Al2Se3 (Cc), (010) surface / r²SCAN / valence band maximum below the vacuum level: 5.95 eV
KGaSe2 (#140), (110) face / r²SCAN / valence band maximum below the vacuum level: 3.47 eV